Crystal & Case & Theory & Remark & Hf 4f7/2 core ionization energy (relative to the vacuum level of the surface with no adsorbate, calibrated using one experimental peak) [eV] \\
\hline
HfO2(-111) (monoclinic, fluorinated, F coverage 18.3 nm⁻²) & surface Hf atom (bonded to 4 F and 4 O; 2.3 Å below the adsorbate-free surface's top heavy atom) beside intact adsorbed H2O2, coverage 0.76 per nm² & PBEsol ΔSCF on r2SCAN+rVV10 geometries & its lab check passed, but had no case like this; the surface is metastable, as it has a lower form; its calibration, in a metal, may not carry over; a bond of the surface opens; less sure for a transition metal in a compound & 24.35 \\